Calculated properties

Compound	Symmetry	Theory	Calculated widest gap near the Fermi level [eV]	Calculated gap between filled and empty levels [eV]
ZnSnO2	P-1	BEEF-vdW	1.835	1.835